Simulation summary

Formula & Symmetry & System & Method & Remark & Result \\
\hline
gas-phase ion-pair formation e⁻ + V(NMe2) → V⁺ + NMe2⁻ + e⁻ & - & - & CCSD(T)//ωB97X-D3(BJ) & not checked against measurements & thermodynamic threshold (T = 0 K) 9.33 eV \\
hydroxyl-terminated alpha-Al$_2$O$_3$ (0001) (15.3 bridging OH per nm²) at a HCl coverage of 4.4 per nm² & - & 1.37 nm² surface cell & r2SCAN+rVV10 & - & initial mean Bader charge of surface O later bonded to 1 added H -1.50 e; post-modification mean Bader charge of surface O bound to 1 added H -1.42 e; mean d(O–Al) of intact back bonds, pre-modification, surface O receiving 1 added H 1.871 Å; final mean length of surviving O–Al back bonds at surface O coordinated by 1 added H 1.979 Å \\
oxygen vacancy near the a-SiO$_2$/a-InGaZnO$_4$ interface (model 2) & - & a-InGaZnO$_4$ side, 2.3 Å from interface 1, local coordination 1 Ga + 1 In + 1 Zn & HSE06 & one site in one model; one charge is only metastable; the glass itself may hold the carrier; the defect moves or rebonds away from this site; includes a wider rearrangement of the stack; not converged with the cell's size; an unsure charge correction; a lower structure may be missing; this method missed its lab check; includes rebonding & total mass-weighted displacement, +2/0 49.4 amu^½ Å \\
wurtzite AlN & P63mc & interstitial C, net spin 1 μB at charge -1 and 0 μB at charge -2, in a metastable form at charge -1 & HISS & such barriers missed their lab check, and real ones can be far lower & E$_b$,n (classical, CC diagram, q = -1 before capture) 0.14 eV; Marcus barrier height for electron trapping at the defect with charge -1 0.13 eV \\
clean (111) surface of copper & - & tricarbonyl(trimethylenemethane)ruthenium adsorbed on a full inhibitor layer of methanesulfonic acid (bound by MeSO3H → CH3SO3* + ½ H2; 5.4 per nm²), less one molecule per cell,, 1.48 nm² supercell & r2SCAN+rVV10 & not checked against measurements; the reference layer relaxed to a lower form & non-dissociative adsorption energy (negative if bound) -0.63 eV \\
electron-induced dipolar dissociation of gaseous CBr$_2$I into I⁻ and CBr$_2$⁺ & - & - & r2SCAN-D4//ωB97X-D3(BJ) & not checked against measurements & thermodynamic threshold (T = 0 K) 7.42 eV \\
Zr$_2$Al & I4/mcm & (101) single crystal, transport along [11-1], fully diffuse surface scattering (p = 0) & r2SCAN + a Boltzmann size-effect model & not checked against measurements; its bulk resistivity comes from a calculation that missed its lab check & ρ$_{film}$ (5 nm, 295 K) 64.4 uOhm cm; ρ$_{film}$ (10 nm, 295 K) 55.2 uOhm cm; ρ$_{film}$ (20 nm, 295 K) 51.1 uOhm cm \\
CH$_3$N(CH$_3$)CH$_2$CHNCH$_3$ adsorbate on CoSi$_2$(111), Si-terminated & - & - & r2SCAN+rVV10//rev-vdW-DF2 & the same calculation in rev-vdW-DF2 missed its lab check & adsorption energy ΔE$_{ads}$ (exothermic negative) -2.45 eV; formation energy w.r.t. CH$_4$(g) + NH$_3$(g) + H$_2$(g) 4.32 eV \\
Mo(C$_6$H$_6$)(CO)$_2$ adsorbate on Mo(110) & - & - & r2SCAN+rVV10//rev-vdW-DF2 & the same calculation in rev-vdW-DF2 missed its lab check & E$_f$ (vs. Mo(s), CH$_4$(g), H$_2$O(g), H$_2$(g)) 6.92 eV \\
alpha-quartz silicon dioxide & - & As$_{\mathrm{Si}}$-C$_{\mathrm{Si}}$ complex, charge 0, spin 1/2, about C1 symmetry, nucleus: O with 1 C at 1.38 Å and 1 As at 1.90 Å, 1.9 Å from the atom with the most spin & r2SCAN on HSE06 geometries & this charge is never the stable one & ¹⁷O quadrupole coupling constant -9.31 MHz; Voronoi spin population of the atom 0.266 electrons \\
a Si dangling bond (backed by three O) near the interface of SiO2 on Si0.75Ge0.25(001) strained to Si & - & 3.6 Å into the amorphous SiO2 from interface 2, total charge 0, reaction: Si-Cl + H2O → Si-OH + HCl & r2SCAN & one path at one site in one model; the reactants have a lower arrangement; not checked against measurements & initial state (IS) energy with the noninteracting neutral passivated defect and H$_2$O gas molecule as the reference -0.14 eV \\
W & Im-3m & in shear on (001) along [100], other stresses relaxed & PBEsol & the same calculation in r2SCAN missed its lab check & ideal shear strength (first maximum of the true stress) 29.3 GPa \\
Al(N(CH$_3$)$_2$)(acac)* → Al(acac)* + N(CH$_3$)$_2$* on the Al/Ir-terminated IrAl(110) surface & - & acac: acetylacetonate & harmonic transition-state theory on r2SCAN+rVV10//rev-vdW-DF2 & the same calculation in rev-vdW-DF2 missed its lab check on barriers & log10 of the rate constant of the forward reaction in s⁻¹ at 200 °C 0.7; log10 of the rate constant of the forward reaction in s⁻¹ at 300 °C 2.7; log10 of the rate constant of the forward reaction in s⁻¹ at 400 °C 4.2; log10(k$_{rev}$/s⁻¹) at 300 °C, per site at unit coverages 6.2 \\
amorphous InGaZnO$_4$ cooled from the melt at 3 K/ps & - & In atom (bonded to 5 O; to 4 O without the defect; 3.46 Å from the defect) at an O vacancy holding one H (charge -1; as H on metal; the missing O was bonded to 3 Ga; nearest metals Ga at 1.9 Å, Ga at 2.4 Å, Ga at 2.5 Å, Ga at 2.7 Å and Zn at 3.4 Å) & HSE06 on r2SCAN geometries & such values missed their lab check, which had only other elements; a learned potential made the glass; it may ionize in a larger cell; metals trap two of the electrons, and in HSE06 such forms are almost never as stable as charge +1 & ¹¹⁵In quadrupolar coupling constant C_Q 160 MHz \\
zinc blende aluminium phosphide & - & Si$_{\mathrm{Al}}$, q = +1 & r2SCAN & - & silicon–phosphorus distance for the 4 closest phosphorus neighbors 2.29 Å; harmonic silicon–phosphorus stretch constant for the 4 closest phosphorus atoms 7.0 eV/Å² \\
Rh_i in amorphous HfSiO$_4$ & - & q = +2 e, Fermi level in mid-gap, arithmetic mean over the global-minimum sites of the cells & DD-PBE0 on r2SCAN geometries & not checked against measurements; a learned potential made the glass & solution energy with a gas-phase Rh atom as reference -2.57 eV \\
gas-phase reaction ZnI2 → Zn + I2 & - & - & PBE0-D3(BJ) & not checked against measurements & reaction enthalpy at 298 K 274.3 kJ mol⁻¹; reaction entropy at 298 K and 1 bar 112 J/(mol K) \\
(0001)-oriented β-Si$_3$N$_4$ functionalized with OH (6.0 nm⁻²) and NH (6.0 nm⁻²) & - & ordered monolayer of the silanetriol C8H20O3Si (O-H* + R-Si(OH)3 → O-Si(OH)2R* + H2O, R = octyl), 2-molecule cell, 4 molecules/nm² & r2SCAN+rVV10 on rev-vdW-DF2 geometries & this kind of calculation missed its lab check; such changes were mostly too negative; the silanes aren't cross-linked & ΔWF upon coating (vacuum-level offset, band bending not included) -1.53 eV \\
carbon & Fd-3m & under [221] uniaxial tensile stress & RPBE & the same calculation in r2SCAN missed its lab check & theoretical tensile strength, taken at the first true-stress peak 83.5 GPa \\
GeCl$_4$ on NH-terminated TiN(111), with 1 ML NH in the next-layer N sites & - & 1.08 intact molecules per nm² & vdW-DF2 & not checked against measurements; an idealized termination; at best metastable, as a reacted form is lower in r2SCAN+rVV10 & adsorbate binding energy E$_b$ (more negative = stronger binding) -1.17 eV \\
isolated system of one neutral iodine atom and one neutral thallium atom & - & most stable electronic state found, E = 0 for the dissociated atoms & scalar-relativistic LDA & not checked against measurements & interaction potential at an internuclear distance of 0.4 Å 9095.4 eV; interaction potential at an internuclear distance of 0.45 Å 6385.0 eV; interaction potential at an internuclear distance of 0.5 Å 4641.2 eV; interaction potential at an internuclear distance of 0.6 Å 2608.1 eV; interaction potential at an internuclear distance of 0.7 Å 1516.1 eV; interaction potential at an internuclear distance of 0.8 Å 921.4 eV \\
hydroxylated (-111) surface of monoclinic HfO$_2$ with 2.3 terminal and 2.3 bridging OH groups per nm² & - & C atom (in CH3; bonded to 3 H, and to O of the surface) of reacted CH2 (turned into CH3 (with H from the slab, on O)), adsorbed at a surface density of 0.76 × 10¹⁴ per cm² & r2SCAN ΔSCF on r2SCAN+rVV10 geometries & its lab check passed, but had no case like this; other products may be lower & E$_B$(C 1s) (adsorbate-free surface E$_{vac}$ = 0, calibrated to one experimental line) 290.96 eV \\
Si2N2O & Cmc21 & vacancy of O next to interstitial H, charge -2, spin 1/2, about C1 symmetry, nucleus: O with 2 Si at 1.62 to 1.64 Å, 3.73 Å from the atom with the most spin & DD-PBE0 on HSE06 geometries & - & ¹⁷O hyperfine coupling (A$_{xx}$ + A$_{yy}$ + A$_{zz}$)/3 -7.25 MHz; b(¹⁷O) in A∥ = a + 2b -2.18 MHz; ¹⁷O quadrupole coupling constant -5.01 MHz; Voronoi spin population of the atom 0.026 electrons \\
bare Pnma-NiSi(010) (shortest cell edge along b) & - & C atom (bonded to 2 F and C, and to Si of the surface; one of 2 alike) of intact adsorbed hexafluorobutadiene, adsorbed at a surface density of 0.89 × 10¹⁴ per cm² & r2SCAN ΔSCF on r2SCAN+rVV10 geometries & not checked against measurements; the thin slab distorts; the surface is metastable, as it has a lower form; at best metastable, as a reacted form is lower & C 1s core-electron binding energy shift (ΔCEBE) from C attached to 2 F and another C in an isolated C$_4$F$_6$ molecule, with the adsorbate-free slab's work function added -3.05 eV; initial-state (IS) contribution to the C 1s core-electron binding energy (CEBE) shift from C coordinated by 2 F and one C in gaseous C$_4$F$_6$, corrected by adding the adsorbate-free substrate's work function -0.70 eV; core-hole relaxation part of the work-function-corrected ΔE$_B$(C 1s) w.r.t. C attached to 2 F and C in gas-phase C$_4$F$_6$ (adsorbate-free surface's φ added) -2.35 eV \\